vapor-phase oxidative addition (OA) step RhH(PF3)3 + N2H4 → RhH(NH2)2(PF3)3; ωB97X-D3(BJ) (remark: a species has a lower, rearranged form; a species is a high-lying quintet, not what would really form); q(Rh) (Hirshfeld, product) 0.14 e